Simulation summary

ordered Sc0.5In0.5N (Imma) was studied in GGA-PBE, where its ρ_calc equals 6.348 g cm⁻³, its avg. NN distance r_NN equals 2.278 Å, its unit cell dimension a equals 6.557 Å, its length of lattice vector b equals 9.202 Å and its lattice constant c equals 6.513 Å.
rhombohedral Bi was studied in r²SCAN (remark: doubtful), where its electronic DOS in a window of about ±0.4 eV centered on the Fermi energy equals 0.132 states/eV per atom.